compound, symmetry, method, surface energy [J/m2]
Ge1 Th2 (101), I4/mcm, r2SCAN meta-GGA, 1.36